Crystal  Symmetry  System  Method  Remark  Result
Ru(0001) with a quarter monolayer of atomic oxygen adsorbed at hcp hollows in a (2×2) arrangement  -  N atom (bonded to 3 C and Al) of intact adsorbed AlH3(NMe3), surface concentration Γ = 0.99 nm⁻²  r2SCAN on r2SCAN+rVV10 geometries  at best metastable, as a reacted form is lower; the hole is probably overscreened in this small cell  Q_Bader of N (final state, incl. core-hole charge) -1.18 e; Bader electron gain ΔN of the adsorbate in response to core ionization (overestimates the transferred charge) 0.26
underdense amorphous InGaZnO4 of density 5.24 g/cm³  -  O atom (bonded to 2 In and 1 Ga; 2.65 Å from the defect) at an O vacancy holding one H (charge -1; as H on metal; the missing O was bonded to 1 In and 2 Zn; nearest metals Zn at 1.9 Å, In at 2.4 Å, Zn at 2.8 Å, Ga at 3.2 Å and Ga at 3.4 Å)  HSE06 on r2SCAN geometries  such values missed their lab check; a learned potential made the glass; metals trap two of the electrons, and in HSE06 such forms are almost never as stable as charge +1  C_Q (e²qQ/h) of ¹⁷O 3.16 MHz
clean (100) face of TiN versus amorphous Si3N4 carrying 4.3 NH2 and 4.3 NH groups per square nanometer  -  initial uptake of bis(ethylcyclopentadienyl)ruthenium after the inhibitor chlorotrimethylsilane (100 Pa; a full layer wherever it stays), under 10 Pa of precursor  transition-state theory on rev-vdW-DF2//r2SCAN+rVV10 (no better than guessing on published processes)  this method missed its lab check on sticking probabilities; first steps on ideal surfaces, not a film's selectivity; one patch of a glass that a learned potential made; the limits are for a further step that takes 1 s or no time; the slab has a lower form; this approach missed its lab check on selectivity  lower limit of the base-10 logarithm of the rate of uptake on TiN(100) relative to that on Si3N4 at 150 °C 14.8; lower limit of the base-10 logarithm of the rate of uptake on TiN(100) relative to that on Si3N4 at 250 °C 12.1; lower limit of the base-10 logarithm of the rate of uptake on TiN(100) relative to that on Si3N4 at 350 °C 10.2; upper limit of the common logarithm of the ratio of the uptake rate on the (100) surface of TiN to that on Si3N4 at 150 °C 18.7; upper limit of the common logarithm of the ratio of the uptake rate on the (100) surface of TiN to that on Si3N4 at 250 °C 15.2; upper limit of the common logarithm of the ratio of the uptake rate on the (100) surface of TiN to that on Si3N4 at 350 °C 12.9
amorphous 1:3:2 indium-gallium-zinc oxide  -  O atom (bonded to 2 Ga and 1 Zn at 1.84 to 1.97 Å), quenched structure 2, no defects  r2SCAN with semicore states  such values missed their lab check; a learned potential made the glass  C_Q (e²qQ/h) of ¹⁷O 5.73 MHz
monoclinic HfO2  P21/c  Nb_{Hf}–V_{O} center, O site in a shell of 3 Hf, mean radius 2.08 Å, charge states +2 and +1 with net moments of 1 μB and 0 μB respectively  HISS  a lower electronic state was found; such barriers missed their lab check, and real ones can be far lower  non-radiative electron-capture barrier by Marcus theory, starting from charge state +2 0.28 eV
monoclinic P21/c polymorph of HfO2 doped with strontium (6.25% of metal sites, each cation plane normal to the polar phase's b axis filled before the adjacent one is started) and compensated by oxygen vacancies (3.12% of oxygen sites)  -  fully relaxed Hf30Sr2O62 supercell  DFT-HSE06  -  orientationally averaged static dielectric constant, clamped cell 16.7; lowest principal low-frequency permittivity at constant strain, electronic plus ionic 14.2; intermediate principal value of the clamped static dielectric tensor 17.2; highest principal static relative permittivity at constant strain 18.7
alpha-quartz SiO2  P3221  N on O's site, net spin 1 μB at charge 0 and 0 μB at charge -1  DFT-r2SCAN  this method missed its lab check  E(0/−1) - E_VBM 2.90 eV; E_CBM - E(0/−1) 3.71 eV
hydroxylated monoclinic ZrO2(-111), with 4.5 bridging OH per nm²  -  reaction O-H* + HfCl4 → O-HfCl3* + HCl at a full inhibitor layer of butylphosphonic acid (bound by BuPO3H2 + OH* → PC4H10O3* + H2O; 4.5 per nm²), less one molecule per cell,, 1.33 nm² cell, gas at 10 Pa  transition-state theory on ωB97M-V//r2SCAN+rVV10  not checked against measurements; from a constrained structure, not a true saddle; the reference layer relaxed to a lower form; the true top may be higher; with estimated vibrations  log10 k_fwd (k_fwd in s⁻¹, adsorbed reactant) at 250 °C 8.2
clean Cu(111)  -  C atom (bonded to 3 H and N; one of 6 alike) of intact adsorbed SiH(NMe2)3, surface concentration Γ = 1.14 nm⁻²  PBEsol ΔSCF on r2SCAN+rVV10 geometries  not checked against measurements  C 1s core-level shift relative to C bonded to 3 H and N in gas-phase SiH(NMe2)3, with the work function of the adsorbate-free surface added -0.67 eV
ALD surface step CH3OH* + Br* → CH3O* + HBr* on Mo(110) with 5.3 nm⁻² of preadsorbed Br  -  in-plane cell area 1.12 nm²  optB88-vdW//rev-vdW-DF2  the same calculation in rev-vdW-DF2 missed its lab check on clean surfaces' barriers; the layer rearranges into a higher form than its reference, and a lower one may exist  ETS − EIS, with the reactants adsorbed separately as the initial state 1.29 eV; ETS − E(separately adsorbed products) 0.58 eV
tetragonal YC2  -  r²SCAN geometry  HSE06 + Boltzmann transport with a constant relaxation time  the same calculation in r2SCAN missed its lab check on Hall coefficients for a constant mean free path  ordinary low-field Hall coefficient RH for B ∥ a at 295 K (negative for electrons) -2.55 ×10⁻¹⁰ m³/C; RH (ordinary, B → 0, B ∥ c, T = 295 K, negative if electron-like) -1.52 ×10⁻¹⁰ m³/C; ordinary ⟨RH⟩ (295 K, B → 0, orientation average) -2.21 ×10⁻¹⁰ m³/C
cyclo[C(CH2CH3)(O)CHCHCHCH]* on Ni(111)  -  -  rev-vdW-DF2  -  net adsorbate charge (Bader partitioning of the electron density) -0.76 e; work function shift on adsorption at 1 adsorbate per 0.85 nm² -1.11 eV; highest harmonic wavenumber of the adsorbate 3063 cm^-1
IrAl(001)/PbTiO3(001)/IrAl(001) capacitor (P4mm film, Ir-terminated electrodes) under short-circuit boundary conditions  -  16 cation planes thick, ending in TiO2 below and PbO above, CsCl-type IrAl strained to fit the film, abrupt single-domain model, polarized away from the top interface, planes counted from the interface that the polarization points away from  r2SCAN+rVV10  not checked against measurements; the electrode is strained by up to 8.3%  electronic density of states D(EF) in cation layer 13 0.0026 per eV per cation; electronic density of states D(EF) in cation layer 14 0.23 per eV per cation; electronic density of states D(EF) in cation layer 15 0.037 per eV per cation; electronic density of states D(EF) in cation layer 16 0.28 per eV per cation
aqueous conversion of [SrCl(H2O)7]⁺ (square antiprismatic, singlet) to [SrCl(H2O)5]⁺ (octahedral, singlet)  -  reaction balanced with liquid water  LC-ωPBE-D3(BJ)/SMD//B3LYP-D4 with no outer waters  not checked against measurements  standard free energy change ΔG° at 25 °C -2.9 kJ mol⁻¹
aqueous conversion of [Ta(HCO3)(OH)4(H2O)] (distorted octahedral, singlet, ligand bound by 1 O, protonated at O) to [Ta(CO3)(OH)3(H2O)2] (pentagonal bipyramidal, singlet, ligand bound by 2 O)  -  balanced by liquid water; ligand, in any protonation state: carbonate  ωB97M-V/SMD//B3LYP-D4 with no outer waters  not checked against measurements  standard free energy change ΔG° at 25 °C 3.6 kJ mol⁻¹
diamond cubic Si  Fd-3m  Ga_{Si} defect, charge state -1, free-carrier scattering neglected  HSE06 (partly with r2SCAN force constants) + T-matrix and Boltzmann transport  the same calculation in r2SCAN missed its lab check on dopants that give free carriers  defect concentration at which κ_latt(300 K) is 10% below its defect-free value 7.3e+18 cm⁻³; defect concentration at which κ_latt(300 K) is 50% below its defect-free value 1.7e+20 cm⁻³
neutral Ca atom interacting with a neutral Y atom in vacuum  -  lowest state identified, atoms colliding head-on, vs. initial relative kinetic energy  scalar-relativistic Hartree-Fock  not checked against measurements  distance of closest approach at 1000 eV 0.561 Å; distance of closest approach at 3000 eV 0.3845 Å
Nd-substituted wurtzite AlN (16.7% cation-site substitution)  -  fully relaxed Al40Nd8N48 supercell, one special quasi-random structure  DFT-HSE06  this method missed its lab check; 4f levels left out  calculated E_gap (counting any defect levels) 4.1 eV
a-C:H network whose H atomic fraction is 36% (represented by C96H54)  -  one CO molecule  PBE0-D3(BJ) on r2SCAN+rVV10 geometries  not checked against measurements; the glass is a bond-switching model; for the intact gas, which may also react with the glass  binding energy at the deepest site in the host (free gas as zero, negative if bound, median across 5 cells) -0.31 eV
the reaction chain-C6* → 2 CCC* on Si-terminated tetragonal MoSi2(112)  -  chain-C6: a chain of bare carbon atoms  optB88-vdW//rev-vdW-DF2  the same calculation in rev-vdW-DF2 missed its lab check  transition-state energy relative to the adsorbed reactant 2.60 eV
thermal atomic layer deposition of iridium on the Ir(111) surface with [Ir(C2H4)2(acac)] followed by NH3 and then H2  -  doses: 10 Pa for 2 s then 100 Pa for 10 s then 100 Pa for 10 s, with 5 s purges, acac: acetylacetonate  a mean-field microkinetic model on optB88-vdW//rev-vdW-DF2 (worse than guessing on published processes)  this model missed its lab check; the model has no sink for the precursor's carbon, so any that stays limits growth; self-limited growth, with solid C favoured  net Ir GPC at 200 °C 1.9 atoms/nm²; net Ir GPC at 300 °C 2.2 atoms/nm²
gaseous NbO2  -  name: niobium dioxide  binary-encounter-Bethe (BEB) theory on Hartree-Fock orbitals with an ωB97M-V threshold  not checked against measurements; Hartree-Fock's electronic state may differ from DFT's  total EI cross section (8 eV) 0.0204 Å²; total EI cross section (10 eV) 0.299 Å²; total EI cross section (12 eV) 0.557 Å²; total EI cross section (15 eV) 1.29 Å²; total EI cross section (20 eV) 2.92 Å²; total EI cross section (30 eV) 4.99 Å²
adsorbed CH4 on the Si0.5Ge0.5(100)-2×1 surface with singly H-terminated dimers (one H per dimer atom)  -  adsorbed without dissociation, 0.82/nm²  r2SCAN+rVV10  one random arrangement of the alloy  shortest adsorbate-surface H(ads)···Ge(surf) contact (non-bonded) 3.33 Å; largest change in d(C–H) from the free to the adsorbed molecule 0.002 Å
zinc-blende AlAs  -  Si_{Al}–H_{i} center, lowest-energy configuration for each charge state  DFT-r2SCAN  the pair may not be bound; not checked against measurements  E(+2/0) - E_VBM 0.30 eV; d(ET − EV)/dp, +2/0 level -29 meV/GPa; d[EC − ε(+2/0)]/dP 9 meV/GPa